Ru(0001) surface with a 1/4 ML p(2×2) oxygen adlayer in hcp hollow sites, surface Ru atom (bonded to 9 Ru, and to N of the adsorbate; 1.2 Å below the adsorbate-free surface's top heavy atom) beside intact adsorbed NH3, θ = 0.99 nm⁻² / r²SCAN ΔSCF on r²SCAN+rVV10 geometries / ruthenium 3d5/2 electron binding energy below the Fermi level after calibration against a single experimental peak 279.73 eV / binding energy offset of the ruthenium 3d5/2 photoemission peak from the substrate's own peak -0.27 eV / Ru 3d5/2 BE shift from the substrate line (initial-state part only) -0.26 eV / ΔBE_final(Ru 3d5/2) vs. substrate peak -0.01 eV
pristine RuAl (110) facet, surface Ru atom (bonded to 6 Al and 4 Ru, and to O of the adsorbate; level with the adsorbate-free surface's top heavy atom) beside intact adsorbed CF3COOH, θ = 1.00 nm⁻² / PBEsol ΔSCF on r²SCAN+rVV10 geometries (remark: its lab check passed, but had no case like this; its calibration, in a metal, may not carry over) / ruthenium 3d5/2 electron binding energy below the Fermi level after calibration against a single experimental peak 278.68 eV
β-Si3N4(0001) with 6.0 NH2 and 6.0 NH per nm², Ru atom (in C7H9Ru; bonded to 5 C, and to 2 N of the surface) of the adsorbed product of the step N-H* + Ru(EtCp)2 → N-Ru(EtCp)* + EtCpH, coverage 0.67 per nm² / HSE06 ΔSCF on r²SCAN+rVV10 geometries (remark: its lab check passed, but had no case like this; its calibration, in a metal, may not carry over; the product may have lower forms; less sure for a transition metal in a compound) / ruthenium 3d5/2 ionisation energy referred to the adsorbate-free surface's vacuum level after calibration against a single measured line 284.34 eV